Computed values

HfF4(100), reaction Hf(CH3)3* + F* + CH4(g) → Hf(CH3)4* + HF(g) at a top Hf atom (originally bonded to 6 F), 1.52 nm² cell | ωB97M-V//r2SCAN+rVV10 (remark: not checked against measurements) | reaction energy of the ligand uptake step 2.99 eV
(10-14) NiCl2 surface, reaction Ni* + CH3CN(g) → Ni(CH3CN)* at a top Ni atom (originally bonded to 5 Cl), cell area 1.44 nm² | rev-vdW-DF2//r2SCAN+rVV10 (remark: not checked against measurements) | reaction energy of the ligand uptake step -0.80 eV
β-ZrF4(100), reaction Zr* + CH3CN(g) → Zr(CH3CN)* at a top Zr atom (originally bonded to 6 F), 1.54 nm² cell | HSE06-D3(BJ)//r2SCAN+rVV10 (remark: not checked against measurements) | reaction energy of the ligand uptake step -1.49 eV
amorphous HfF4, reaction Hf(acac)* + F* + Hacac(g) → Hf(acac)2* + HF(g) at a top Hf atom (originally bonded to 6 F), cell area 1.39 nm² | RPBE//r2SCAN+rVV10 (remark: not checked against measurements; a state may be metastable; one site of one small amorphous model) | reaction energy of the ligand uptake step 1.30 eV
bare amorphous Al2O3 surface, reaction AlCl3* + PMe3(g) → AlCl3(PMe3)* at a top Al atom (originally bonded to 3 O), cell area 1.11 nm² | ωB97M-V//r2SCAN+rVV10 (remark: not checked against measurements; a state may be metastable; one patch of a glass that a learned potential made) | reaction energy of the ligand uptake step -0.92 eV
ZnF2(110) with one added ZnF2 unit, reaction Zn(acac)* + F* + Sn(acac)2(g) → Zn(acac)2* + SnF(acac)(g) at the added Zn atom (originally bonded to 5 F), 1.65 nm² cell | HSE06-D3(BJ)//r2SCAN+rVV10 (remark: not checked against measurements) | reaction energy of the ligand uptake step -0.63 eV
amorphous GaF3, reaction Ga* + F* + Sn(acac)2(g) → Ga(acac)* + SnF(acac)(g) at a top Ga atom (originally bonded to 5 F), 1.39 nm² cell | HSE06-D3(BJ)//r2SCAN+rVV10 (remark: not checked against measurements; one site of one small amorphous model) | reaction energy of the ligand uptake step -1.18 eV
amorphous HfO2 with 6.7 F per nm², reaction HfCl3* + F* + HCl(g) → HfCl4* + HF(g) at a top Hf atom (originally bonded to 5 F and 1 O), 1.19 nm² cell | r2SCAN+rVV10 (remark: not checked against measurements; a state may be metastable; one patch of a glass that a learned potential made; the surface is metastable, as it has a lower form) | reaction energy of the ligand uptake step 0.25 eV
(111) CaF2 surface, reaction Ca(acac)* + F* + Sn(acac)2(g) → Ca(acac)2* + SnF(acac)(g) at a top Ca atom (originally bonded to 7 F), cell area 1.52 nm² | r2SCAN+rVV10 (remark: not checked against measurements; crowded by its periodic images) | reaction energy of the ligand uptake step 0.13 eV
fluorinated wurtzite ZnO(10-10), with 11.9 F per nm², reaction Zn(HCOO)* + F* + HCOOH(g) → Zn(HCOO)2* + HF(g) at a top Zn atom (originally bonded to 4 F and 1 O), 1.34 nm² cell | HSE06-D3(BJ)//r2SCAN+rVV10 (remark: not checked against measurements; the surface is metastable, as it has a lower form) | reaction energy of the ligand uptake step -0.61 eV
fluorine-terminated bixbyite-type Y2O3(111) with a F surface density of 3.1 nm⁻², reaction YCl2* + F* + SiCl4(g) → YCl3* + SiFCl3(g) at a top Y atom (originally bonded to 3 O and 3 F), cell area 1.94 nm² | HSE06-D3(BJ)//r2SCAN+rVV10 (remark: not checked against measurements; a state may be metastable) | reaction energy of the ligand uptake step -0.50 eV
HfO2(-111) (monoclinic, fluorinated surface, 18.3 F/nm²), reaction Hf(OCH3)* + F* + Si(CH3)3(OCH3)(g) → Hf(OCH3)2* + SiF(CH3)3(g) at a top Hf atom (originally bonded to already come out onto the surface, 6.3 Å from its site, and has 6 F), for a reconstructed variant of the surface, lateral cell area 1.31 nm² | ωB97M-V//r2SCAN+rVV10 (remark: not checked against measurements; includes a rearrangement of the surface; the surface has many rebuilt forms, and lower ones may exist; the surface is metastable, as it has a lower form) | reaction energy of the ligand uptake step -0.38 eV
β-Si3N4(0001) facet functionalized with F at 6.0/nm² and NH at 6.0/nm², reaction Si* + F* + Hacac(g) → Si(acac)* + HF(g) at a top Si atom (originally bonded to 3 N and 1 F), cell area 1.50 nm² | r2SCAN+rVV10 (remark: not checked against measurements) | reaction energy of the ligand uptake step 0.61 eV
surface-fluorinated β-Ga2O3(010), 11.6 F nm⁻², reaction Ga(OiPr)2* + F* + iPrOH(g) → Ga(OiPr)3* + HF(g) at a top Ga atom (originally bonded to 3 F and 2 O), cell area 1.37 nm² | HSE06-D3(BJ)//r2SCAN+rVV10 (remark: not checked against measurements; a state may be metastable; the surface is metastable, as it has a lower form) | reaction energy of the ligand uptake step 0.47 eV
clean Cr2O3(01-12), reaction Cr(hfac)2* + Hhfac(g) → Cr(hfac)3* + H* (on O) at a top Cr atom (originally bonded to 5 O), cell area 1.32 nm² | rev-vdW-DF2//r2SCAN+rVV10 (remark: not checked against measurements; a state may be metastable; crowded by its periodic images) | reaction energy of the ligand uptake step -1.39 eV
surface site with coordination number 5 on α-AlF3(01-12), reaction AlBr* + F* + SiBr4(g) → AlBr2* + SiFBr3(g) at a top Al atom (originally bonded to 5 F), cell area 1.92 nm² | rev-vdW-DF2//r2SCAN+rVV10 (remark: not checked against measurements; a state may be metastable) | reaction energy of the ligand uptake step 0.13 eV